First-principles data

According to r2SCAN, Ir_In in wurtzite InSb (P63mc) (dopant: Ir, 12.5%) has a lattice parameter a of 4.572 Å, a unit-cell edge length c of 7.514 Å, a mean dopant-site bond length (CN = 4) of 2.550 Å and a change in cell volume per atom of -3.227 %.

At the HSE12 level, the Au2Zn2Al (110) surface (Cmc21) (12.5 Å thin film) (remark: doubtful: it includes the strain energy of another functional's geometry) shows a surface energy per unit area of 1.1 J m⁻².